With DFT-r2SCAN, we obtain for Ca<sub>2</sub>Pd<sub>2</sub>Ge(111) in Fdd2 (terminated by a half-occupied layer of CaPd, with Ca beneath) a work function φ of 2.64 eV.
With DFT-r2SCAN, we obtain for Y<sub>3</sub>P<sub>2</sub>Se(10-12) in P-3m1 (Y-terminated, with YP<sub>2</sub>Se beneath) a work function φ of 2.90 eV.
With DFT-r2SCAN, we obtain for Zr<sub>3</sub>Zn(110) in Pm-3n (terminated by a half-occupied layer of Zn, with Zr beneath) a work function φ of 3.91 eV.
With DFT-r2SCAN, we obtain for the (013) surface of BaSr2Ga4 in Immm (ending in half a plane of Ba over Ga) a work function φ of 2.97 eV.
With DFT-r2SCAN, we obtain for FeSn<sub>2</sub>(110) in I4/mcm (terminated by 2 Sn, with Sn beneath) a work function φ of 4.45 eV.
Calculations on Tb<sub>4</sub>Fe<sub>3</sub>B<sub>6</sub>(110) in C2/m (Tb-terminated, with 2 B and Fe beneath) with DFT-r2SCAN yield a work function φ of 2.97 eV.
Calculations on V<sub>2</sub>Fe<sub>3</sub>Ge<sub>2</sub>(10-11) in R3m (V-terminated, with Fe, Ge, Fe, V and Fe beneath) with DFT-r2SCAN yield a work function φ of 3.67 eV.
With DFT-r2SCAN, we obtain for ScRh<sub>3</sub>C(110) in Pm-3m (terminated by a half-occupied layer of Rh, with ScRhC beneath) a work function φ of 4.00 eV.
Calculations on the (10-11) surface of Li2IrSi3 in P63/mmc (ending in Li over LiSi) with DFT-r2SCAN yield a work function φ of 3.85 eV.
Calculations on cubic Laves phase ZrMo<sub>2</sub>(111) (Zr-terminated, with Mo beneath) with DFT-r2SCAN yield a work function φ of 3.41 eV.
Calculations on the (101) surface of MgZr2Ag in P4mm (ending in half a plane of Zr over Ag) with DFT-r2SCAN yield a work function φ of 3.67 eV.
With r2SCAN+rVV10, we obtain for AgSbTe<sub>2</sub>(10-14) in R-3m (AgSbTe<sub>2</sub>-terminated, with AgSbTe<sub>2</sub> beneath) a work function φ of 4.38 eV.
Calculations on the (100) facet of SmAu2Al2 in P4/nmm, tetragonal (SmAu2Al2 termination above SmAu2Al2) with DFT-r2SCAN yield a work function φ of 4.23 eV.
With DFT-r2SCAN, we obtain for MgMo<sub>2</sub>Si<sub>2</sub>(100) in P4/mbm (Mg-terminated, with Si beneath) a work function φ of 3.35 eV.
With DFT-r2SCAN, we obtain for Y<sub>4</sub>PdPt<sub>3</sub>(100) in Pm (Y-terminated, with Pt beneath) a work function φ of 3.19 eV.
With DFT-r2SCAN, we obtain for Sc<sub>3</sub>Ag<sub>4</sub>(101) in I4/mmm (Ag-terminated, with Sc beneath) a work function φ of 3.58 eV.